Computed values

With LDA (VWN), we obtain for the (10-11) facet of trigonal MgIn6Sn2 (P-3m1) (8.2 Å thick film) (remark: doubtful: it includes the strain energy of another functional's geometry) a surface energy of 0.53 J/m2.